L10 CoPt, (110) facet, 9.4 Å film; GGA-PBEsol; D(E) averaged from about 0.2 eV below to about 0.2 eV above E_F: 1.374 states/eV per atom; spin polarization near the Fermi level: -69.30 %; largest on-site spin moment: 1.978 Bohr magnetons
Nb2 Ru9 Ta1 (space group P-3m1, No. 164), (0001) facet, 20.0 Å film; PW91; D(E) averaged from about 0.2 eV below to about 0.2 eV above E_F: 1.081 states/eV per atom